Calculated properties

trigonal Al<sub>6</sub>CuAgCo<sub>2</sub> [P3m1, trigonal], at a pressure of 3 GPa | HSE06 | calculated band gap: 0.00 eV
PbI2 [Pnma] | DD-r2SCANH | calculated band gap: 3.46 eV [experiment: PbI2 (P-3m1): band gap = 2.52 eV (bulk crystal)]
Ga4Al4P5As3 [Pmm2] | PBE0 | calculated band gap: 2.73 eV
Ca2Mg2SiGe [Pmc21] | PBEsol | calculated band gap: 0.00 eV
monoclinic RuO<sub>4</sub> [C2/c, monoclinic] | PBE0 | calculated band gap: 4.23 eV
triclinic NaSbV<sub>4</sub>O<sub>12</sub> [P-1, triclinic] | HSE06 | calculated band gap: 2.32 eV
hexagonal Ni<sub>3</sub>Ru<sub>3</sub>Mo<sub>2</sub> [P-6m2, hexagonal] | PBEsol | calculated band gap: 0.00 eV
Hg4PbTe5 [R-3m] | HISS | calculated band gap: 0.00 eV
rhombohedral BiAlZn<sub>2</sub>O<sub>6</sub> [R3, rhombohedral] | r2SCAN | calculated band gap: 1.12 eV
orthorhombic Bi<sub>3</sub>Ca<sub>8</sub>AsO<sub>2</sub> [Amm2, orthorhombic] | LDA | calculated band gap: 0.98 eV
orthorhombic CSe<sub>2</sub> [Pbcn, orthorhombic] | HSE06+D3 | calculated band gap: 3.12 eV
rhombohedral PdNi<sub>3</sub>PtZr [R3m, rhombohedral] | HSE06 | calculated band gap: 0.00 eV
2H-SiC [P6<sub>3</sub>mc, hexagonal], hexagonal wurtzite as starting point | HSE06 | calculated band gap: 3.18 eV [experiment: band gap = 3.2 eV (2H)]
rhombohedral BiCa<sub>2</sub>I [R-3m, rhombohedral] | HSE12s | calculated band gap: 1.58 eV
COS [R3m], at 0.5 GPa | QSGW | calculated band gap: 9.25 eV
Mg2HgZnS4 [Cm] | WC | calculated band gap: 1.24 eV
tetragonal Au<sub>2</sub>Rh<sub>2</sub>Pb<sub>4</sub>CN [I4/mmm, tetragonal] | HSE06 | calculated band gap: 0.00 eV
C22H10Cl4N2 [P-1], at 1 GPa | rVV10 | calculated band gap: 1.25 eV
orthorhombic cadmium selenate (CdSeO₄) [Pmn2₁], cell parameters taken from CdSO₄ | PBEsol | calculated band gap: 2.16 eV
rhombohedral Ga<sub>5</sub>In<sub>2</sub>PSb<sub>6</sub> [R3m, rhombohedral] | PBEsol+D3 | calculated band gap: 0.00 eV
trigonal ordered Al<sub>0.5</sub>Ga<sub>0.5</sub>N [P3m1, trigonal], +2.4% strain applied along the [11-20] axis | vdW-DF2 | calculated band gap: 2.41 eV
monoclinic Bi<sub>2</sub>PbTe<sub>2</sub>Se<sub>2</sub> [P2/m, monoclinic], +3% [100] uniaxial strain, lateral dimensions fixed | LDA | calculated band gap: 0.35 eV
C16H4Cl4N4 [P-1] | HSE06+D3 | calculated band gap: 2.36 eV
Na2CuF4 [P21/c] | PBEsol | calculated band gap: 0.86 eV